| formula | symmetry | system | functional | result |
|---|---|---|---|---|
| Ir₂EuGe₂ | I4/mmm, #139 | 151Eu Mössbauer effect | r2SCAN meta-GGA | δ(Eu) relative to EuF₃ -8.5 mm/s; Mössbauer quadrupole coupling of europium -14.36 mm/s; Eu-site Vzz -11.4 ×10²¹ V/m²; η of the EFG at Eu 0.00 |
| Eu₂Li | I4/mmm, #139 | 151Eu Mössbauer effect | r2SCAN meta-GGA | δ(Eu) relative to EuF₃ -6.7 mm/s; Mössbauer quadrupole coupling of europium 2.89 mm/s; Eu-site Vzz 2.30 ×10²¹ V/m²; η of the EFG at Eu 0.00 |
| Na3Sr2EuBiSb2 | Amm2 | 151Eu Mössbauer spectrum | r2SCAN+rVV10 | δ(Eu) relative to EuF₃ -11.8 mm/s; Mössbauer quadrupole coupling of europium 13.64 mm/s; Eu-site Vzz 10.9 ×10²¹ V/m²; η of the EFG at Eu 0.00 |
| Eu₂BN₂Br | R3̄m, #166 | 151Eu Mössbauer effect | r2SCAN meta-GGA | δ(Eu) relative to EuF₃ -11.3 mm/s; Mössbauer quadrupole coupling of europium 24.59 mm/s; Eu-site Vzz 19.6 ×10²¹ V/m²; η of the EFG at Eu 0.00 |
| Li2EuGeS4 | I-42m | 151Eu Mössbauer spectrum | r2SCAN meta-GGA | δ(Eu) relative to EuF₃ -13.4 mm/s; Mössbauer quadrupole coupling of europium -1.82 mm/s; Eu-site Vzz -1.45 ×10²¹ V/m²; η of the EFG at Eu 0.00 |
| SnHfEuRaO₆ | F4̄3m, #216 | 151Eu Mössbauer effect | r2SCAN meta-GGA | δ(Eu) relative to EuF₃ -15.5 mm/s; Mössbauer quadrupole coupling of europium 0.00 mm/s |
| Bi₄Hg₂YbEu | I4mm, #107 | 151Eu Mössbauer effect | r2SCAN+rVV10 | δ(Eu) relative to EuF₃ -10.4 mm/s; Mössbauer quadrupole coupling of europium 2.90 mm/s; Eu-site Vzz 2.31 ×10²¹ V/m²; η of the EFG at Eu 0.04 |
| FeEuCsO₃ | Cmcm, #63 | 151Eu Mössbauer effect | r2SCAN meta-GGA | δ(Eu) relative to EuF₃ -6.4 mm/s |
| HgEu₃O | Pm3̄m, #221 | 151Eu Mössbauer effect | r2SCAN+rVV10 | δ(Eu) relative to EuF₃ -7.4 mm/s; Mössbauer quadrupole coupling of europium -26.95 mm/s; Eu-site Vzz -21.4 ×10²¹ V/m²; η of the EFG at Eu 0.00 |
| BaEuZn2O2Se2 | P3m1 | 151Eu Mössbauer spectrum | r2SCAN meta-GGA | δ(Eu) relative to EuF₃ -11.7 mm/s; Mössbauer quadrupole coupling of europium 24.39 mm/s; Eu-site Vzz 19.4 ×10²¹ V/m²; η of the EFG at Eu 0.00 |
| EuOHAt | Pnma, #62 | 151Eu Mössbauer effect | r2SCAN meta-GGA | δ(Eu) relative to EuF₃ -13.5 mm/s; Mössbauer quadrupole coupling of europium 21.18 mm/s; Eu-site Vzz 16.9 ×10²¹ V/m²; η of the EFG at Eu 0.68 |
| MnNiEu₂O₆ | P2₁/c, #14 | 151Eu Mössbauer effect | r2SCAN meta-GGA | δ(Eu) relative to EuF₃ -0.1 mm/s |
| EuNiAl4Si2 | P4/mmm | 151Eu Mössbauer spectrum | r2SCAN meta-GGA | δ(Eu) relative to EuF₃ -9.5 mm/s; Mössbauer quadrupole coupling of europium 7.50 mm/s; Eu-site Vzz 5.97 ×10²¹ V/m²; η of the EFG at Eu 0.00 |
| EuPt2Si2 | P4/nmm | 151Eu Mössbauer spectrum | r2SCAN meta-GGA | δ(Eu) relative to EuF₃ -7.9 mm/s; Mössbauer quadrupole coupling of europium 6.84 mm/s; Eu-site Vzz 5.44 ×10²¹ V/m²; η of the EFG at Eu 0.05 |
| Ga₂EuSb₂O₇ | R32, #155 | 151Eu Mössbauer effect | r2SCAN meta-GGA | δ(Eu) relative to EuF₃ -13.0 mm/s; Mössbauer quadrupole coupling of europium -10.92 mm/s; Eu-site Vzz -8.69 ×10²¹ V/m²; η of the EFG at Eu 0.00 |
| PbHgEu | P6₃mc, #186 | 151Eu Mössbauer effect | r2SCAN meta-GGA | δ(Eu) relative to EuF₃ -11.2 mm/s |
| Pd₄Eu₂LiSi₃ | P4̄m2, #115 | 151Eu Mössbauer effect | r2SCAN meta-GGA | δ(Eu) relative to EuF₃ -7.8 mm/s; Mössbauer quadrupole coupling of europium -6.02 mm/s; Eu-site Vzz -4.79 ×10²¹ V/m²; η of the EFG at Eu 0.01 |
| EuHf(PO4)2 | C2/m | 151Eu Mössbauer spectrum | r2SCAN meta-GGA | δ(Eu) relative to EuF₃ -15.6 mm/s; Mössbauer quadrupole coupling of europium -16.03 mm/s; Eu-site Vzz -12.8 ×10²¹ V/m²; η of the EFG at Eu 0.80 |
| EuTeO₃Cl | Pnma, #62 | 151Eu Mössbauer effect | r2SCAN meta-GGA | δ(Eu) relative to EuF₃ 1.4 mm/s |
| NbInEu₂O₆ | P2₁/c, #14 | 151Eu Mössbauer effect | r2SCAN meta-GGA | δ(Eu) relative to EuF₃ -11.2 mm/s; Mössbauer quadrupole coupling of europium -12.97 mm/s; Eu-site Vzz -10.3 ×10²¹ V/m²; η of the EFG at Eu 0.14 |
| Rh₆EuSi₄ | P6̄m2, #187 | 151Eu Mössbauer effect | r2SCAN meta-GGA | δ(Eu) relative to EuF₃ -5.4 mm/s; Mössbauer quadrupole coupling of europium -8.20 mm/s; Eu-site Vzz -6.53 ×10²¹ V/m²; η of the EFG at Eu 0.00 |
| EuZnSbF | P4/nmm | 151Eu Mössbauer spectrum | r2SCAN meta-GGA | δ(Eu) relative to EuF₃ -13.5 mm/s; Mössbauer quadrupole coupling of europium 8.93 mm/s; Eu-site Vzz 7.10 ×10²¹ V/m²; η of the EFG at Eu 0.01 |
| MgEuBaSb₂ | Cmc2₁, #36 | 151Eu Mössbauer effect | r2SCAN+rVV10 | δ(Eu) relative to EuF₃ -10.1 mm/s; Mössbauer quadrupole coupling of europium 8.32 mm/s; Eu-site Vzz 6.62 ×10²¹ V/m²; η of the EFG at Eu 0.13 |
| K₃EuGe₃O₁₀H₂ | Pnma, #62 | 151Eu Mössbauer effect | r2SCAN meta-GGA | δ(Eu) relative to EuF₃ 2.2 mm/s |
| TaEu₂CeO₆ | P2₁/c, #14 | 151Eu Mössbauer effect | r2SCAN meta-GGA | δ(Eu) relative to EuF₃ -11.8 mm/s; Mössbauer quadrupole coupling of europium -15.51 mm/s; Eu-site Vzz -12.3 ×10²¹ V/m²; η of the EFG at Eu 0.55 |
| Bi₃Eu₄ | I4̄3d, #220 | 151Eu Mössbauer effect | r2SCAN+rVV10 | δ(Eu) relative to EuF₃ -9.1 mm/s; Mössbauer quadrupole coupling of europium -4.37 mm/s; Eu-site Vzz -3.47 ×10²¹ V/m² |
| Eu₂TlS₃ | P3̄m1, #164 | 151Eu Mössbauer effect | r2SCAN+rVV10 | δ(Eu) relative to EuF₃ -5.5 mm/s |
| TaEuNa₅P₄ | Cc, #9 | 151Eu Mössbauer effect | r2SCAN meta-GGA | δ(Eu) relative to EuF₃ -9.6 mm/s; Mössbauer quadrupole coupling of europium -13.03 mm/s; Eu-site Vzz -10.4 ×10²¹ V/m²; η of the EFG at Eu 0.23 |
| EuCe₂RaO₆ | Pmc2₁, #26 | 151Eu Mössbauer effect | r2SCAN meta-GGA | δ(Eu) relative to EuF₃ -8.9 mm/s |
| Na3EuTi2Nb2O12 | P1 | 151Eu Mössbauer spectrum | r2SCAN meta-GGA | δ(Eu) relative to EuF₃ 0.5 mm/s |
| IrEuCa₂O₆ | R3̄, #148 | 151Eu Mössbauer effect | r2SCAN meta-GGA | δ(Eu) relative to EuF₃ -0.3 mm/s |
| Pt₃Pd₂Eu | P6/mmm, #191 | 151Eu Mössbauer effect | r2SCAN meta-GGA | δ(Eu) relative to EuF₃ -7.5 mm/s; Mössbauer quadrupole coupling of europium 6.65 mm/s; Eu-site Vzz 5.29 ×10²¹ V/m²; η of the EFG at Eu 0.67 |